Computed values

With HISS, we obtain for an interstitial O2 molecule in a-InGaZnO of composition In:Ga:Zn = 1:2:1 (mean over sites beside voids) (remark: a learned potential made the glass; not checked against measurements, and a related check on crystals missed) an effective correlation energy U of 0.30 eV. With DFT-r2SCAN, we obtain for substitutional N at the O site in amorphous InGaZnO4 (at an O site originally bonded to Zn at 1.92 Å, Zn at 1.95 Å, In at 2.09 Å, Zn at 2.22 Å) (remark: a learned potential made the glass; not checked against measurements, and a related check on crystals missed; a single hole may be bound too weakly; one site in one model) an effective correlation energy U of 0.68 eV. Calculations on interstitial O in amorphous In-Zn-O with an In/Zn atomic ratio of 2/1 (at a site where it rests at charge 0 as a peroxide ion, with O bonded to Zn at 1.96 Å, In at 2.20 Å, In at 2.56 Å, and O bonded to Zn at 2.03 Å, In at 2.23 Å) with HISS (remark: a learned potential made the glass; not checked against measurements, and a related check on crystals missed; a single hole may be bound too weakly; one site in one model) yield an effective correlation energy U of -0.34 eV. Calculations on Si on C's site near the interface of SiO2 on the polar faces of 4H-SiC (5.8 Å into the 4H-SiC from interface 2, the C face, (000-1), of 4H-SiC against SiO2, at a site bonded to 4 Si) with TASK (remark: one site in one model; the same calculation in HSE06 missed its lab check) yield an effective correlation energy U (charge +1) of 0.50 eV. Calculations on amorphous indium gallium zinc oxide (In:Ga:Zn = 5:1:3 in atomic ratio) with interstitial oxygen (at a site where it rests at charge 0 as a peroxide ion, with O bonded to Zn at 1.97 Å, In at 2.35 Å, and O bonded to In at 2.11 Å, In at 2.16 Å) with DD-PBE0 (remark: a learned potential made the glass; not checked against measurements, and a related check on crystals missed; a single hole may be bound too weakly; one site in one model) yield an effective correlation energy U of -0.34 eV. With DFT-r2SCAN, we obtain for interstitial O in amorphous In-Ga-Zn oxide (In:Ga:Zn = 3:1:2) (at a site where it rests at charge 0 as a peroxide ion, with O bonded to Ga at 1.95 Å, Zn at 2.38 Å, and O bonded to Zn at 1.98 Å, In at 2.40 Å, In at 2.50 Å) (remark: a learned potential made the glass; not checked against measurements, and a related check on crystals missed; a single hole may be bound too weakly; one site in one model; includes a lasting rearrangement of the glass) an effective correlation energy U of -0.50 eV. With DFT-HSE06, we obtain for near-interfacial V_O in an amorphous HfO2/InGa3Zn2O8 bilayer, both layers amorphous (1.4 Å into the amorphous InGa3Zn2O8 from interface 1, at a site bonded to 2 Ga + 1 Hf) (remark: one site in one model; includes a wider rearrangement of the stack; not converged with the cell's size; a lower structure may be missing; this method missed its lab check) an effective correlation energy U (charge +1) of -2.12 eV. With DFT-HSE06, we obtain for an N vacancy near the interface of SiO2 on polar GaN surfaces (5.9 Å into the GaN from interface 2, the N face, (000-1), of GaN against SiO2, at a site bonded to 4 Ga) (remark: one site in one model; not converged with the cell's size; an unsure charge correction; this method missed its lab check) an effective correlation energy U (charge +2) of -0.33 eV.